When a tin substitutional on antimony in orthorhombic Au3Sb2 in #72 (1 in 12) is calculated with r2SCAN, the lattice constant a is 6.689 Å, the lattice constant b is 11.40 Å, the lattice constant c is 5.906 Å, the mean distance from the doped site to its 7 nearest neighbours is 2.882 Å and the change in volume per atom is -0.044 %. We ran HSE06 on a cobalt substitutional on iron in a sheet of YFeF6 (16.7% Co) and found that its height between the outermost atoms is 2.534 Å, its mean distance from the doped site to its 6 nearest neighbours is 1.921 Å and its change in area per atom is -0.254 %. When a neutral tantalum vacancy defect in triclinic Ta2Mo2C3 in #2 (28-atom cell) is calculated with PBEsol, the density of states within about 0.4 eV of the Fermi level is 0.359 states/eV per atom. We ran r2SCAN on a neutral In vacancy in Y3Rh2AgIn3 in P31m (27-atom cell, from the pure elements) and found that its defect formation energy is 1.19 eV. When Ti substituting for Co in CoPt3 in Pm-3m (1 in 8) is calculated with PBEsol+DMFT, the largest lasting moment of a d shell in the paramagnet is 1.696 μB and the largest instantaneous moment of a d shell is 1.936 μB. We ran HSE06 on the (100) surface of Mg2Pd in I4/mcm (6.3 Å film) (remark: doubtful: it includes the strain energy of another functional's geometry) and found that its surface energy is 1.21 J/m². When hexagonal Pd2AgZn6 in #189 is calculated with r2SCAN, the calculated band gap is 0.00 eV. We ran HISS on the (001) orthorhombic perovskite lanthanum yttrium oxide surface (8.8 Å film) and found that its calculated smallest direct gap is 5.353 eV. When the (110) cubic MgTiIrGa surface in #216 (15.3 Å film) is calculated with GAM (remark: doubtful: it includes the strain energy of another functional's geometry), the surface energy is 2.15 J/m². We ran SOGGA on the (11-20) trigonal WTi2SiC4 surface in #156 (6.5 Å film) and found that its calculated smallest direct gap is 0.256 eV. We ran PBEsol on tetragonal AgCu8 in #139 and found that its density of states within about 0.4 eV of the Fermi level is 0.290 states/eV per atom. When a bismuth substitutional on selenium (site 3 of 5) in monoclinic NbMo3S3Se5 in #8 (1 in 10) is calculated with r2SCAN+D3(BJ)+SOC (remark: doubtful: it includes the strain energy of another functional's geometry), the substitution energy is 2.13 eV.